Compound & Symmetry & System & Theory & Remark & Result \\
\hline
HfTaO$_{3}$N & P2$_{1}$ & - & HSE06 & - & volume 11.1 Å^3/atom \\
ordered K$_{0.5}$Na$_{0.5}$GaBiSb$_{3}$ & Pmn2$_{1}$ & (011) face & r²SCAN+rVV10 & may be polar & γ$_{surf}$ 0.56 J m-2 \\